Simulation summary

wurtzite gallium nitride, Ir_{Ga}, charge +1, spin 1/2, about Cs symmetry, nucleus: Ga with 4 N at 1.94 to 1.99 Å, 3.25 Å from the atom with the most spin, mean of 2 alike
functional: DD-PBE0 on HSE06 geometries
remark: the isotropic part lacks core polarization
isotropic hf interaction constant a of ⁶⁹Ga: 45.9 MHz
dipolar hyperfine coupling T(⁶⁹Ga) (A∥ = A_iso + 2T): 3.01 MHz

IGZO (InGaZnO₄) (space group P2/m), Li_{Zn}-Ga_{Zn}, Ga and Zn ordered in rows, charge +1, spin 1/2, about C1 symmetry, nucleus: Ga with 4 O at 1.83 to 1.88 Å, 2.65 Å from the atom with the most spin
functional: PBEsol on HSE06 geometries
remark: the isotropic part lacks core polarization
isotropic hf interaction constant a of ⁶⁹Ga: -23.0 MHz
dipolar hyperfine coupling T(⁶⁹Ga) (A∥ = A_iso + 2T): -0.24 MHz

beta-gallium oxide (space group C2/m), Sn_{Ga}-Be_{Ga}, charge +1, spin 1/2, on the Ga site with 4 O at a mean 1.84 Å and the Ga site with 6 O at a mean 2.00 Å, about Cs symmetry, nucleus: Ga with 6 O at 1.92 to 2.10 Å, 2.1 Å from the atom with the most spin, mean of 2 alike
functional: DD-PBE0 on HSE06 geometries
remark: the isotropic part lacks core polarization
isotropic hf interaction constant a of ⁶⁹Ga: -47.6 MHz
dipolar hyperfine coupling T(⁶⁹Ga) (A∥ = A_iso + 2T): -0.85 MHz

zinc-blende gallium arsenide, Taᵢ, charge +2, spin 3/2, about Td symmetry, nucleus: Ga with 4 As at 2.45 to 2.46 Å, 8.39 Å from the atom with the most spin, mean of 24 alike
functional: PBEsol on HSE06 geometries
remark: the isotropic part lacks core polarization
isotropic hf interaction constant a of ⁶⁹Ga: 2.02 MHz
dipolar hyperfine coupling T(⁶⁹Ga) (A∥ = A_iso + 2T): 0.14 MHz